Calculated properties

Compound; Case; Functional; Remark; Result
Cu(100) (clean surface); "bis(ethylcyclopentadienyl)ruthenium adsorbed on a full inhibitor layer of aniline (bound by aniline → C6H6N* + ½ H2; 3.9 per nm²), 1.01 nm² cell"; transition-state theory on r2SCAN+rVV10; "not checked against measurements; crowded by its periodic images; with estimated vibrations"; "activation energy for molecular desorption from the Arrhenius equation at 250 °C 0.74 eV; base-10 logarithm of the Arrhenius A factor for non-dissociative desorption in s⁻¹ at 250 °C 18.2; log10 of the rate coefficient for molecular desorption in s⁻¹ at 150 °C 9.4; log10 of the rate coefficient for molecular desorption in s⁻¹ at 250 °C 11.1; log10 of the rate coefficient for molecular desorption in s⁻¹ at 350 °C 12.3"
bare TiN(100); "reaction [C4H9S]* + Si2Cl6 → Cl* + [C4H9S]Si(SiCl3)Cl2 at a full inhibitor layer of butanethiol (bound by BuSH → C4H9S* + ½ H2; 5.6 per nm²), 1.78 nm² cell, gas at 10 Pa"; transition-state theory on rev-vdW-DF2//r2SCAN+rVV10; "not checked against measurements; from a constrained structure, not a true saddle; the reference layer relaxed to a lower form; the top may be a constrained point on the way into the layer; with estimated vibrations"; "Arrhenius activation energy of the reaction from the adsorbed state at 400 °C 3.57 eV; base-10 logarithm of the unimolecular rate constant from the adsorbed state in s⁻¹ at 400 °C -14.9; log10 of the reactive sticking coefficient at 400 °C -30.4"
bare Ru(0001); "reaction Ru(EtCp)2 → C14H17Ru* + H* (by C-H scission; Ru(EtCp)2 = bis(ethylcyclopentadienyl)ruthenium) at a full inhibitor layer of butyl(dimethylamino)dimethylsilane (bound by SiMe2(nBu)(NMe2) → SiC8H20N* + ½ H2; 1.9 per nm²), 1.57 nm² cell"; r2SCAN+rVV10; "not checked against measurements; an unconfirmed saddle; the inhibitors move aside, over an unknown barrier"; "E_TS − E(separated reactants) 0.23 eV; activation barrier from the adsorbed state 1.02 eV; shift of the transition-state energy by the inhibitor, inhibited less uninhibited surface, each at its best site 2.52 eV"
hydroxylated monoclinic HfO2(-111), with 2.3 terminal OH and 2.3 bridging OH per nm²; reaction O-H* + RuCp2 → O-Ru(C5H5)* + CpH (RuCp2 = bis(cyclopentadienyl)ruthenium), 1.31 nm² cell, gas at 10 Pa; transition-state theory on ωB97M-V//r2SCAN+rVV10; "r2SCAN+rVV10 missed its lab check on sticking probabilities; the reference surface relaxed to a lower form"; "Arrhenius activation energy of the reaction from the adsorbed state at 250 °C 2.22 eV; base-10 logarithm of the unimolecular rate constant from the adsorbed state in s⁻¹ at 250 °C -9.3; log10(k_−1/s⁻¹) for the reverse step at 250 °C 8.8; log10 of the reactive sticking coefficient at 250 °C -18.0"
W(110) (clean surface); "reaction Hf(OiPr)4 → Hf(OiPr)3* + OiPr* (Hf(OiPr)4 = tetraisopropoxohafnium) at a full inhibitor layer of aniline (bound by aniline → C6H6N* + ½ H2; 2.7 per nm²), 1.48 nm² cell"; r2SCAN+rVV10; -; "d(Hf–O) of the reacting pair at the TS 2.93 Å; d(Hf–W) of the reacting pair at the TS 4.21 Å; d(O–W) of the reacting pair at the TS 2.66 Å"
OH-terminated amorphous SiO2 (4.1 OH nm⁻²); "Co(CO)3(NO) adsorbed on a full inhibitor layer of (dimethylamino)trimethylsilane (bound by SiMe3(NMe2) + H* → SiC3H9* + C2H7N; 2.8 per nm²), less one molecule per cell,, 1.45 nm² cell"; ωB97M-V//r2SCAN+rVV10; "not checked against measurements; its electronic state is in doubt; one patch of a glass that a learned potential made; the slab has a lower form"; molecular adsorption energy (negative if bound) -0.62 eV
ZnO(0001) (wurtzite, hydroxylated, bridging OH 5.6/nm²); reaction Ru(dmbd)(CO)3 → Ru(dmbd)(CO)2* + CO (Ru(dmbd)(CO)3 = tricarbonyl(2,3-dimethylbutadiene)ruthenium), 1.08 nm² cell, gas at 10 Pa; transition-state theory on rev-vdW-DF2//r2SCAN+rVV10; "this method missed its lab check on sticking probabilities; a lower, reacted state exists; the polar slab has an unscreened field"; "Arrhenius activation energy of the reaction from the adsorbed state at 250 °C 1.32 eV; base-10 logarithm of the unimolecular rate constant from the adsorbed state in s⁻¹ at 250 °C -0.5; log10(k_−1/s⁻¹) for the reverse step at 250 °C 8.3; log10 of the reactive sticking coefficient at 250 °C -13.6"